Calculated properties

Calculations on Ba₂PtO₂F₂ (space group I4/mmm, no. 139) (ε_biax = -3.6% in the (110) plane, all other strains zero) with DFT (LDA) yield a computed E_gap of 0.0 eV.